r²SCAN predicts that the Mg_Ga–Sn_Ga pair in β-Ga₂O₃ (most favourable atomic arrangement for each defect charge) (remark: not checked against measurements) has a relaxation volume of the defect with charge 0 of 8.8 Å³, a formation energy sensitivity to equibiaxial tensile strain in the (001) plane for the defect with charge 0, ∂E_form/∂ε of -140 meV/% and a dE_f/dε (uniaxial stress ∥ [100], tensile ε > 0, q = 0) of -31 meV/%.
DD-r2SCAN gives interstitial Ru in alpha-quartz GeO2 (P3121) (in the lowest form on its migration path) (remark: not checked against measurements) a relaxation volume of the defect with charge +1, electron chemical potential at the VBM of 13.8 Å³ and a relaxation volume in charge state +1 with the Fermi level at the conduction band minimum of 21.4 Å³.
DD-r2SCAN predicts that the F_O–Ti_Zr pair in monoclinic ZrO₂ (P2₁/c, no. 14) (most favourable atomic arrangement for each defect charge) (remark: not checked against measurements) has a relaxation volume of the defect with charge +1, electron chemical potential at the VBM of -6.2 Å³, a relaxation volume in charge state +1 with the Fermi level at the conduction band minimum of -5.9 Å³, a change in formation energy per unit tensile biaxial strain in the (001) plane for charge state +1 with the Fermi level at the valence band maximum of 130 meV/% and a dE_f/dε (uniaxial stress ∥ [100], tensile ε > 0, q = +1, EF = E_VBM) of 59 meV/%.
r²SCAN predicts that a complex of Mg replacing Si and vanadium replacing Si in 4H-SiC (P6₃mc, no. 186) (most favourable atomic arrangement for each defect charge) (remark: not checked against measurements) has a relaxation volume of the defect with charge -1, electron chemical potential at the VBM of 9.7 Å³, a relaxation volume in charge state -1 with the Fermi level at the conduction band minimum of 9.3 Å³, a change in formation energy per unit tensile biaxial strain in the (001) plane for charge state -1 with the Fermi level at the valence band maximum of -263 meV/%, a strain derivative of the defect formation energy for uniaxial stress along [100] (tensile strain positive), charge state -1, EF at the VBM, minimum over defect orientations of -109 meV/% and a formation energy change per unit tensile strain under [100] uniaxial stress, highest value over orientations, q = -1, EF at the valence band maximum of -103 meV/%.
HSE predicts that the P_N–Gaᵢ pair in alpha-GaN (most favourable atomic arrangement for each defect charge) (remark: not checked against measurements) has a relaxation volume of the defect with charge +1, electron chemical potential at the VBM of 32.8 Å³, a relaxation volume in charge state +1 with the Fermi level at the conduction band minimum of 38.9 Å³, a change in formation energy per unit tensile biaxial strain in the (001) plane for charge state +1 with the Fermi level at the valence band maximum of -414 meV/%, a strain derivative of the defect formation energy for uniaxial stress along [100] (tensile strain positive), charge state +1, EF at the VBM, minimum over defect orientations of -197 meV/% and a formation energy change per unit tensile strain under [100] uniaxial stress, highest value over orientations, q = +1, EF at the valence band maximum of -84 meV/%.
HSE gives Al on Sc's site next to a vacancy of Sc in cubic Sc2O3 (Ia-3) (in its lowest form at each charge) (remark: the pair may not be bound; not checked against measurements) a relaxation volume of the defect with charge -3, electron chemical potential at the VBM of 2.6 Å³, a relaxation volume in charge state -3 with the Fermi level at the conduction band minimum of -1.3 Å³, a (dE_f/dε_∥)_min over orientations, (001) biaxial strain, tension positive, q = -3, EF = E_VBM of -43 meV/%, a max. slope of formation energy vs. (001) biaxial tensile strain across orientational variants of the defect, q = -3, EF = VBM of -28 meV/%, a strain derivative of the defect formation energy for uniaxial stress along [110] (tensile strain positive), charge state -3, EF at the VBM, minimum over defect orientations of -65 meV/% and a formation energy change per unit tensile strain under [110] uniaxial stress, highest value over orientations, q = -3, EF at the valence band maximum of 32 meV/%.
HSE gives Mg on Si's site next to interstitial Na in α-quartz SiO2 (P3221) (in its lowest form at each charge) (remark: not checked against measurements) a relaxation volume of the defect with charge -1, electron chemical potential at the VBM of 34.8 Å³, a relaxation volume in charge state -1 with the Fermi level at the conduction band minimum of 18.0 Å³, a change in formation energy per unit tensile biaxial strain in the (001) plane for charge state -1 with the Fermi level at the valence band maximum of -170 meV/%, a strain derivative of the defect formation energy for uniaxial stress along [100] (tensile strain positive), charge state -1, EF at the VBM, minimum over defect orientations of -129 meV/% and a formation energy change per unit tensile strain under [100] uniaxial stress, highest value over orientations, q = -1, EF at the valence band maximum of -43 meV/%.
r²SCAN gives Pᵢ migration in MoN (Pnma, no. 62) (at rest P takes a site of N and pushes that atom out, at the highest saddle for diffusion in three dimensions, P next to 1 N, host Mo displaced off the lattice sites) (remark: rough, from a coarse k-mesh) a defect relaxation volume of 23.1 Å³.
DD-r2SCAN gives the Be_C–V_C pair in cubic diamond (C) (most favourable atomic arrangement for each defect charge) a relaxation volume of the defect with charge -1, electron chemical potential at the VBM of 1.0 Å³, a relaxation volume in charge state -1 with the Fermi level at the conduction band minimum of 0.1 Å³, a (dE_f/dε_∥)_min over orientations, (001) biaxial strain, tension positive, q = -1, EF = E_VBM of -66 meV/%, a max. slope of formation energy vs. (001) biaxial tensile strain across orientational variants of the defect, q = -1, EF = VBM of -23 meV/%, a strain derivative of the defect formation energy for uniaxial stress along [110] (tensile strain positive), charge state -1, EF at the VBM, minimum over defect orientations of -144 meV/% and a formation energy change per unit tensile strain under [110] uniaxial stress, highest value over orientations, q = -1, EF at the valence band maximum of 79 meV/%.
r²SCAN gives C on Si's site next to Mg on Si's site in beta-Si3N4 (P63/m) (in its lowest form at each charge) (remark: not checked against measurements) a relaxation volume of the defect with charge -1, electron chemical potential at the VBM of 4.9 Å³ and a relaxation volume in charge state -1 with the Fermi level at the conduction band minimum of 2.6 Å³.
r²SCAN gives the V_C–O complex in TiC (Fm3̄m, no. 225) (oxygen with 6 Ti in its first coordination shell) (remark: rough, from a coarse k-mesh) a defect relaxation volume of -1.6 Å³.
r²SCAN predicts that the Ba_Hf–Sn_Hf pair in monoclinic HfO₂ (P2₁/c, no. 14) (most favourable atomic arrangement for each defect charge) (remark: not checked against measurements) has a relaxation volume of the defect with charge -1, electron chemical potential at the VBM of 20.1 Å³ and a relaxation volume in charge state -1 with the Fermi level at the conduction band minimum of 19.3 Å³.
r²SCAN gives the V_N–F complex in Ta₄N₃ (I4/mmm, no. 139) (energetically preferred site on the nitrogen sublattice, fluorine adjacent to 5 Ta and 4 N) (remark: rough, from a coarse k-mesh) a defect relaxation volume of 3.9 Å³.
GGA-PBEsol predicts that interstitial Br in zinc-blende GaP (F-43m) (in the lowest form on its migration path) (remark: not checked against measurements) has a relaxation volume of the defect with charge +1, electron chemical potential at the VBM of 27.1 Å³ and a relaxation volume in charge state +1 with the Fermi level at the conduction band minimum of 23.7 Å³.
HSE predicts that the Se_P–V_In pair in zinc-blende InP (most favourable atomic arrangement for each defect charge) has a relaxation volume of the defect with charge -2, electron chemical potential at the VBM of -14.6 Å³, a relaxation volume in charge state -2 with the Fermi level at the conduction band minimum of -43.0 Å³, a change in formation energy per unit tensile biaxial strain in the (001) plane for charge state -2 with the Fermi level at the valence band maximum of 59 meV/% and a dE_f/dε (uniaxial stress ∥ [110], tensile ε > 0, q = -2, EF = E_VBM) of 29 meV/%.
r²SCAN predicts that interstitial O next to a vacancy of Al in Al3Ir (P63/mmc) (vacancy on the 2b Al site) (remark: the lattice has imaginary phonons in one or more functionals; may depend on the cell's size) has a defect relaxation volume (192-site supercell) of 4.2 Å³, a separation between the defect atom and its nearest Al neighbour of 1.84 Å and a d(O–vac) of 1.81 Å.
r²SCAN gives Al on Mg's site next to B on Mg's site in MgO (Fm-3m) (in its lowest form at each charge) (remark: not checked against measurements) a relaxation volume of the defect with charge +2, electron chemical potential at the VBM of 0.1 Å³, a relaxation volume in charge state +2 with the Fermi level at the conduction band minimum of 19.7 Å³, a (dE_f/dε_∥)_min over orientations, (001) biaxial strain, tension positive, q = +2, EF = E_VBM of -7 meV/%, a max. slope of formation energy vs. (001) biaxial tensile strain across orientational variants of the defect, q = +2, EF = VBM of 11 meV/%, a strain derivative of the defect formation energy for uniaxial stress along [110] (tensile strain positive), charge state +2, EF at the VBM, minimum over defect orientations of -29 meV/% and a formation energy change per unit tensile strain under [110] uniaxial stress, highest value over orientations, q = +2, EF at the valence band maximum of 39 meV/%.
HSE gives the point defect Ge_Cd in sphalerite-type CdTe (most favourable atomic arrangement for each defect charge) (remark: not checked against measurements) a relaxation volume of the defect with charge 0 of 7.1 Å³, a formation energy sensitivity to equibiaxial tensile strain in the (001) plane for the defect with charge 0, ∂E_form/∂ε of -12 meV/% and a dE_f/dε (uniaxial stress ∥ [110], tensile ε > 0, q = 0) of -6 meV/%.
GGA-PBEsol predicts that the point defect Heᵢ in C-type Y₂O₃ (at the global minimum of its migration energy profile) (remark: not checked against measurements) has a relaxation volume of the defect with charge 0 of 2.0 Å³.
HSE gives the point defect Ptᵢ in zinc-blende GaAs (F4̄3m, no. 216) (at the global minimum of its migration energy profile) (remark: the same calculation in r2SCAN missed its lab check) a relaxation volume of the defect with charge 0 of 16.7 Å³.
r²SCAN gives the Ag_Zn–Cl_S pair in zinc-blende ZnS (most favourable atomic arrangement for each defect charge) (remark: not checked against measurements) a relaxation volume of the defect with charge 0 of 12.3 Å³, a formation energy sensitivity to equibiaxial tensile strain in the (001) plane for the defect with charge 0, ∂E_form/∂ε of -49 meV/%, a dE_f/dε for uniaxial stress ∥ [110] (ε > 0 in tension, q = 0, min. over orientations) of -30 meV/% and a rate of change of the formation energy with uniaxial-stress tensile strain along [110], q = 0, highest value over orientations of -20 meV/%.
r²SCAN gives the point defect Ag_Ga in CuAu-I ordered InGaAs₂ (P4̄m2, no. 115) (ordered phase of the alloy, minimum-energy defect configuration at each q) (remark: not checked against measurements) a relaxation volume of the defect with charge -2, electron chemical potential at the VBM of 7.2 Å³, a relaxation volume in charge state -2 with the Fermi level at the conduction band minimum of -23.6 Å³, a change in formation energy per unit tensile biaxial strain in the (001) plane for charge state -2 with the Fermi level at the valence band maximum of 18 meV/% and a slope of defect formation energy vs. tensile strain, uniaxial stress loading along tetragonal [100], charge -2, Fermi level at VBM of 9 meV/%.
r²SCAN predicts that the point defect Oᵢ in CoSi₂ (Fm3̄m, no. 225) (with one cobalt atom dislodged from its original site) (remark: another form may be the real one; another form has nearly the same energy) has a defect relaxation volume (192-site supercell) of 9.2 Å³, a separation between the defect atom and its nearest Si neighbour of 1.73 Å and a Bader charge of the O defect atom of -1.68 e.
r²SCAN predicts that the Ge_Al–La_Al pair in α-Al₂O₃ (most favourable atomic arrangement for each defect charge) (remark: not checked against measurements) has a relaxation volume of the defect with charge +2, electron chemical potential at the VBM of 20.1 Å³ and a relaxation volume in charge state +2 with the Fermi level at the conduction band minimum of 36.0 Å³.
DD-r2SCAN predicts that Mg on Hf's site next to Ta on Hf's site in HfZrO4 (Pc) (an ordered alloy, in its lowest form at each charge) (remark: not checked against measurements) has a relaxation volume of the defect with charge -1, electron chemical potential at the VBM of -1.8 Å³, a relaxation volume in charge state -1 with the Fermi level at the conduction band minimum of -4.0 Å³, a change in formation energy per unit tensile biaxial strain in the (001) plane for charge state -1 with the Fermi level at the valence band maximum of 55 meV/% and a dE_f/dε (uniaxial stress ∥ [100], tensile ε > 0, q = -1, EF = E_VBM) of 29 meV/%.
DD-r2SCAN gives the point defect Ca_Sn in tetragonal rutile SnO₂ (most favourable atomic arrangement for each defect charge) (remark: not checked against measurements) a relaxation volume of the defect with charge -1, electron chemical potential at the VBM of 12.3 Å³ and a relaxation volume in charge state -1 with the Fermi level at the conduction band minimum of 3.7 Å³.
HSE gives N on O's site next to interstitial Zn in wurtzite ZnO (P63mc) (in its lowest form at each charge) (remark: not checked against measurements) a relaxation volume of the defect with charge +2, electron chemical potential at the VBM of 17.1 Å³, a relaxation volume in charge state +2 with the Fermi level at the conduction band minimum of 22.2 Å³, a change in formation energy per unit tensile biaxial strain in the (001) plane for charge state +2 with the Fermi level at the valence band maximum of -210 meV/%, a strain derivative of the defect formation energy for uniaxial stress along [100] (tensile strain positive), charge state +2, EF at the VBM, minimum over defect orientations of -75 meV/% and a formation energy change per unit tensile strain under [100] uniaxial stress, highest value over orientations, q = +2, EF at the valence band maximum of -49 meV/%.
r²SCAN predicts that the point defect Nᵢ in WC (P6̄m2, no. 187) (most stable site: N substituting for C with the C atom pushed out, N with 1 C neighbours, C atoms relaxed off their lattice sites) (remark: rough, from a coarse k-mesh) has a defect relaxation volume of 11.1 Å³.
r²SCAN predicts that the point defect Bᵢ in Ti₂N (P4₂/mnm, no. 136) (competing low-energy geometry, B_N plus the kicked-out N in an off-lattice position, B coordination: 6 Ti + 1 N, d(B–nearest ideal N site) = 0.18 Å) (remark: rough, from a coarse k-mesh) has a defect relaxation volume of 7.4 Å³.
r²SCAN predicts that Hf on In's site next to interstitial F in bixbyite In2O3 (Ia-3) (in its lowest form at each charge) (remark: not checked against measurements) has a relaxation volume of the defect with charge 0 of 4.3 Å³, a (dE_f/dε_∥)_min over orientations, (001) biaxial strain, tension positive, q = 0 of -51 meV/%, a maximum dE_f/dε over defect orientations for biaxial tensile strain in the (001) plane, charge state 0 of -41 meV/%, a dE_f/dε for uniaxial stress ∥ [110] (ε > 0 in tension, q = 0, min. over orientations) of -40 meV/% and a rate of change of the formation energy with uniaxial-stress tensile strain along [110], q = 0, highest value over orientations of 4 meV/%.
r²SCAN gives Mg on Al's site next to Zn on Al's site in wurtzite AlN (P63mc) (in its lowest form at each charge) (remark: not checked against measurements) a relaxation volume of the defect with charge 0 of 7.9 Å³, a formation energy sensitivity to equibiaxial tensile strain in the (001) plane for the defect with charge 0, ∂E_form/∂ε of -215 meV/%, a dE_f/dε for uniaxial stress ∥ [100] (ε > 0 in tension, q = 0, min. over orientations) of -110 meV/% and a rate of change of the formation energy with uniaxial-stress tensile strain along [100], q = 0, highest value over orientations of -60 meV/%.
HSE predicts that the Be_Al–Te_As pair in cubic AlAs (most favourable atomic arrangement for each defect charge) (remark: not checked against measurements) has a relaxation volume of the defect with charge 0 of -0.9 Å³, a formation energy sensitivity to equibiaxial tensile strain in the (001) plane for the defect with charge 0, ∂E_form/∂ε of 4 meV/%, a dE_f/dε for uniaxial stress ∥ [110] (ε > 0 in tension, q = 0, min. over orientations) of 0 meV/% and a rate of change of the formation energy with uniaxial-stress tensile strain along [110], q = 0, highest value over orientations of 4 meV/%.